Computed values

Task: estimate the LAK on r2SCAN geometries result for an O atom (bonded to 3 In; 3.89 Å from the defect) at an O vacancy holding two H (charge +2; as one H on metal and a hydroxyl; the missing O was bonded to 1 In, 1 Ga and 2 Zn; nearest metals Ga at 1.9 Å, Zn at 2.1 Å, Zn at 2.5 Å, In at 2.6 Å and Ga at 3.5 Å) in amorphous InGaZnO₄ generated with a cooling rate of 3 K/ps (remark: such values missed their lab check; a learned potential made the glass; includes a lasting rearrangement of the glass).
Answer: ¹⁷O C_Q 3.10 MHz